Formula & Space group & Case & Functional & Mean atomic volume [Å3/atom] \\
\hline
MoV4N5 & #166 & at 8 GPa & PET-OMat-S (machine-learned potential) & 8.8 \\